DFT-PBEsol run on CdInScO4 (No. 160) finished: formation energy = -2.14 eV per atom